Simulation summary

compound & space group & method & result \\
\hline
monoclinic IrCo$_4$ & C2/m & DFT-PBEsol & D(E) averaged from about 0.2 eV below to about 0.2 eV above E$_F$ 1.490 states/eV per atom; DOS spin polarization near E$_F$ -21.09 %; maximum spin magnetic moment on a single atom 1.506 μ_B \\
monoclinic Sc$_5$GaN$_6$ & C2/m & DFT-r2SCAN & hole effective mass m$_h$* harmonically averaged over directions 0.409 m₀ \\